Calculated properties

When a surface Co atom (bonded to 9 Co, and to Cl of the adsorbate; 0.1 Å above the adsorbate-free surface's top heavy atom; one of 6 alike) beside the adsorbed product of the step SiH2Cl* → SiH2* + Cl* (earlier: SiH2Cl2 dissociates at its bond to Cl) on bare Co(0001) (coverage 1.19 per nm²) is calculated with RPBE ΔSCF on r2SCAN+rVV10 geometries (remark: its lab check passed, but had no case like this; the product may have lower forms; about the mean of a spin-split line), the Co 2p3/2 binding energy shift relative to the substrate peak is -0.17 eV.